Formula & Symmetry & System & Functional & Remark & Result \\
\hline
orthorhombic titanium orthosilicate & #65 & - & DFT-PBEsol & - & direction-averaged hole mass m$_h$ (harmonic mean) 1.768 m_e; modulus of rigidity (Hill average) 149.7 GPa; polycrystalline Young's modulus (Hill) 375.9 GPa; isotropic Poisson ratio (VRH) 0.256; polycrystalline P-wave velocity 10.36 km/s \\
chalcopyrite magnesium silicon phosphide & - & -1.6% uniaxial strain along [001] & SCAN & - & direction-averaged hole mass m$_h$ (harmonic mean) 0.365 m_e; E$_{strain}$ 0.687 meV/atom; σ (uniaxial, tension positive) -0.640 GPa \\
rock salt cesium fluoride & - & - & DFT (LDA) & - & direction-averaged hole mass m$_h$ (harmonic mean) 1.558 m_e \\
h-boron nitride & - & +3.38% shear strain between [11-20] and [1-100] & rev-vdW-DF2 & doubtful & direction-averaged hole mass m$_h$ (harmonic mean) 0.961 m_e \\
trigonal ZnMg$_2$O$_3$ & #164 & - & DFT-PBEsol & - & direction-averaged hole mass m$_h$ (harmonic mean) 1.064 m_e \\
Mg2SnSiSb4 & I-4 & - & DFT-PBEsol & - & direction-averaged hole mass m$_h$ (harmonic mean) 0.146 m_e \\
AlTaO4 & Cmc21 & +0.75% biaxial strain in the (001) plane & DFT-PBEsol & doubtful & direction-averaged hole mass m$_h$ (harmonic mean) 1.175 m_e \\
tetragonal TaHfGaO$_6$ & #102 & at 7.5 GPa & DFT-PBE & - & direction-averaged hole mass m$_h$ (harmonic mean) 1.865 m_e \\
rhombohedral Ga$_5$PAs$_4$ & #160 & - & PBE+D3(BJ) & - & direction-averaged hole mass m$_h$ (harmonic mean) 0.098 m_e \\
orthorhombic Ti$_2$ZrPb$_3$O$_9$ & #25 & -1% biaxial strain in the (001) plane & DFT-r2SCAN & doubtful & direction-averaged hole mass m$_h$ (harmonic mean) 0.540 m_e \\
monoclinic HfO2 & P21/c & +1.5% biaxial strain in the (001) plane, other dimensions held & DFT-PBEsol & doubtful & direction-averaged hole mass m$_h$ (harmonic mean) 2.381 m_e \\
rhombohedral phosphorus trichloride & #148 & at 1 GPa & DFT (LDA) & doubtful: it relaxed to a cell whose proportions differ from the given one's by over 8% & direction-averaged hole mass m$_h$ (harmonic mean) 1.548 m_e \\
cubic Al$_4$ZnCdO$_8$ & #216 & - & DFT-PBEsol & doubtful & direction-averaged hole mass m$_h$ (harmonic mean) 0.882 m_e \\
orthorhombic Cu$_2$CsI$_3$ & #63 & - & DFT-PBEsol & - & direction-averaged hole mass m$_h$ (harmonic mean) 1.082 m_e \\
SnGe5N8 & Pm & - & LAK & doubtful & direction-averaged hole mass m$_h$ (harmonic mean) 5.152 m_e \\
cubic SnTiPb$_2$O$_6$ & #225 & - & DFT-PBEsol & - & direction-averaged hole mass m$_h$ (harmonic mean) 0.529 m_e \\
orthorhombic Hf$_3$N$_2$O$_3$ & #63 & +0.75% uniaxial strain along [001] & DFT-PBE & - & direction-averaged hole mass m$_h$ (harmonic mean) 0.941 m_e; E$_{strain}$ 0.571 meV/atom; σ (uniaxial, tension positive) 1.898 GPa \\
rhombohedral Al$_3$GaO$_6$ & #146 & - & DFT-PBEsol & - & direction-averaged hole mass m$_h$ (harmonic mean) 1.748 m_e \\
cubic GaLu$_4$LiS$_8$ & #216 & - & LAK & - & direction-averaged hole mass m$_h$ (harmonic mean) 0.607 m_e \\
orthorhombic Zn$_3$Hg$_2$S$_4$Se & #44 & - & DFT-PBEsol & - & direction-averaged hole mass m$_h$ (harmonic mean) 0.174 m_e \\
monoclinic In$_2$Zn$_3$GeO$_8$ & #8 & - & DFT (LDA) & - & direction-averaged hole mass m$_h$ (harmonic mean) 2.898 m_e \\
trigonal AlGaInAs$_3$ & #156 & - & revPBE+D3(BJ) & - & direction-averaged hole mass m$_h$ (harmonic mean) 0.084 m_e \\
trigonal Mo$_2$Se$_3$Te & #156 & +2.4% biaxial strain in the (0001) plane & DFT-PBE & - & direction-averaged hole mass m$_h$ (harmonic mean) 0.961 m_e \\
WMoO6 & Pmc21 & +1.5% biaxial strain in the (001) plane, other dimensions held & vdW-DF-C09 & - & direction-averaged hole mass m$_h$ (harmonic mean) 1.754 m_e \\